{"formula": "underdense amorphous InGaZnO4 of density 4.75 g/cm³", "case": "O atom (neighbours Zn at 1.92 Å (which has 4 O), In at 2.04 Å (4 O), In at 2.11 Å (5 O); 3.0 Å from the defect) at an O vacancy (charge 0; the missing O was bonded to 2 In and 1 Ga; nearest metals Ga at 1.6 Å, In at 1.8 Å, In at 2.4 Å, Ga at 3.4 Å and In at 3.6 Å), 1 eV broadening, energy scale calibrated to ZnO's measured peak", "xc": "r2SCAN with half a core hole", "remark": "not checked against measurements; a learned potential made the glass", "O K-edge XAS peak cross-section (1st of 4 peaks) [Mb]": 0.97, "cross section at the 2nd of 4 maxima in the O K-edge NEXAFS [Mb]": 0.99, "O K-edge XAS peak height (absolute cross section, 3rd of 4 peaks) [Mb]": 0.92, "O K-edge XAS peak cross-section (peak 4 of 4) [Mb]": 0.46}
{"formula": "amorphous In-Zn-O with In:Zn = 1:5", "case": "O atom (neighbours Zn at 1.91 Å (which has 4 O), Zn at 2.00 Å (4 O), Zn at 2.01 Å (4 O), Zn at 2.05 Å (4 O)), defect-free, quenched sample 2, 1 eV broadening, energy scale calibrated to ZnO's measured peak", "xc": "r2SCAN with a full core hole", "remark": "not checked against measurements; a learned potential made the glass", "O K-edge XAS peak cross-section (1st of 3 peaks) [Mb]": 1.08, "cross section at the 2nd of 3 maxima in the O K-edge NEXAFS [Mb]": 0.92, "O K-edge XAS peak height (absolute cross section, 3rd of 3 peaks) [Mb]": 0.52}
{"formula": "amorphous In-Zn-O with In:Zn = 2:1", "case": "O atom (neighbours In at 2.14 Å (which has 5 O), In at 2.19 Å (5 O), In at 2.31 Å (4 O), In at 2.54 Å (6 O); 2.1 Å from the defect) at an O vacancy (charge 0; the missing O was bonded to 3 In; nearest metals In at 1.9 Å, In at 2.0 Å, In at 2.5 Å, Zn at 3.0 Å and Zn at 3.1 Å), 1 eV broadening, energy scale calibrated to ZnO's measured peak", "xc": "LAK with a full core hole on r2SCAN geometries", "remark": "not checked against measurements; a learned potential made the glass", "O K-edge XAS peak cross-section (1st of 3 peaks) [Mb]": 0.96, "cross section at the 2nd of 3 maxima in the O K-edge NEXAFS [Mb]": 0.65, "O K-edge XAS peak height (absolute cross section, 3rd of 3 peaks) [Mb]": 0.41}
{"formula": "amorphous In-Ga oxide (In:Ga = 1:5)", "case": "O atom (neighbours Ga at 1.85 Å (which has 4 O), Ga at 1.89 Å (4 O), In at 2.13 Å (5 O); 2.38 Å from the defect) at an O vacancy (charge +2; the missing O was bonded to 1 In and 2 Ga; nearest metals Ga at 1.9 Å, In at 2.2 Å, Ga at 2.3 Å, Ga at 3.2 Å and Ga at 3.3 Å), 1 eV broadening, energy scale calibrated to ZnO's measured peak", "xc": "LAK with a full core hole on r2SCAN geometries", "remark": "not checked against measurements; a learned potential made the glass", "O K-edge XAS peak cross-section (1st of 2 peaks) [Mb]": 1.12, "cross section at the 2nd of 2 maxima in the O K-edge NEXAFS [Mb]": 0.85}
{"formula": "amorphous In-Ga-O with In:Ga = 1:2", "case": "O atom (neighbours Ga at 1.88 Å (which has 5 O), Ga at 2.02 Å (6 O), In at 2.17 Å (6 O), In at 2.33 Å (6 O); 2.68 Å from the defect) at an O vacancy (charge +2; the missing O was bonded to 1 In and 2 Ga; nearest metals Ga at 2.1 Å, In at 2.1 Å, Ga at 2.2 Å, Ga at 2.6 Å and Ga at 3.4 Å), 1 eV broadening, energy scale calibrated to ZnO's measured peak", "xc": "r2SCAN with half a core hole", "remark": "not checked against measurements; a learned potential made the glass; includes a lasting rearrangement of the glass", "O K-edge XAS peak cross-section (1st of 4 peaks) [Mb]": 1.15, "cross section at the 2nd of 4 maxima in the O K-edge NEXAFS [Mb]": 0.80, "O K-edge XAS peak height (absolute cross section, 3rd of 4 peaks) [Mb]": 0.76, "O K-edge XAS peak cross-section (peak 4 of 4) [Mb]": 0.43}
{"formula": "amorphous Ga-Zn oxide (Ga:Zn = 5:1)", "case": "O atom (neighbours Ga at 1.79 Å (which has 4 O), Zn at 1.96 Å (4 O), Zn at 1.99 Å (4 O), Zn at 2.38 Å (5 O)), defect-free, quenched sample 6, 1 eV broadening, energy scale calibrated to ZnO's measured peak", "xc": "LAK with a full core hole on r2SCAN geometries", "remark": "not checked against measurements; a learned potential made the glass", "σ_peak of the O K-edge absorption (single peak) [Mb]": 1.10}